First-principles data

Within PBEsol, TaCuGaAl (space group Pmmm, #47) is found to have an E_f of -0.24 eV per atom.
TaRuAl (space group Cmcm) was studied in r2SCAN, where its E_f equals -0.47 eV per atom.
Within MACE-MPA-0 (machine-learned potential), In3AlO6 (space group P-6m2) is found to have an E_f of -2.01 eV per atom.
NaBaAgGeSe4 (space group I-4, #82) was studied in SevenNet-0 (machine-learned potential), where its E_f equals -0.94 eV per atom.
lithium metathioborate (space group I-42d, #122) was studied in HSE06, where its E_f equals -0.89 eV per atom.
BeCd3S4 (space group I-42m, #121) was studied in r2SCAN, where its E_f equals -0.90 eV per atom.
CaPdAgGa (space group R3m, #160) was studied in r2SCAN, where its E_f equals -0.50 eV per atom.
Within vdW-DF-cx, Zn5Se4Te (space group R3m, #160) is found to have an E_f of -0.54 eV per atom.
Within HSE06, Ga4AlP3NSb (space group Cm) is found to have an E_f of -0.35 eV per atom.
Within r2SCAN+SOC, In2PdClBr3 (space group Amm2) is found to have an E_f of -0.74 eV per atom.
Within PBEsol, Lu2HfO5 (space group Cmcm) is found to have an E_f of -3.58 eV per atom.
Within TM, RuRh3Sn8 (space group P422) is found to have an E_f of -0.52 eV per atom.
half-Heusler LiMgP was studied in rSCAN, where its E_f equals -0.91 eV per atom.
Within r2SCAN+D3(BJ), AgZrSe2 (space group P-3m1, #164) is found to have an E_f of -1.02 eV per atom.
Mg3PtAl3Si2 (space group P-62m, #189) was studied in HSE06 (remark: doubtful: it includes the strain energy of another functional's geometry), where its E_f equals -0.46 eV per atom.
MgRuCoSi (space group F-43m, #216) was studied in r2SCAN, where its E_f equals -0.30 eV per atom.
Within HSE06, InGa3P2Bi2 (space group Amm2, #38) is found to have an E_f of -0.13 eV per atom.
Within vdW-DF2, Ba3Lu2Se6 (space group I4/mmm, #139) is found to have an E_f of -2.11 eV per atom.
Within PET-OMat-S (machine-learned potential), Sc4LiCu (space group Cmmm, #65) is found to have an E_f of -0.01 eV per atom.
CdGaSbSe (space group R3m) was studied in r2SCAN, where its E_f equals -0.48 eV per atom.
Within r2SCAN, Hg2SSe (space group Pmc2_1, #26) is found to have an E_f of -0.24 eV per atom.
In3Al2AsSb4 (space group R3m, #160) was studied in optB88-vdW, where its E_f equals -0.20 eV per atom.
Within PET-OMAD-S (machine-learned potential), In2Al2PAs3 (space group R3m, #160) is found to have an E_f of -0.31 eV per atom.
Within SOGGA, MgLa2SnO6 (space group R-3, #148) is found to have an E_f of -2.86 eV per atom.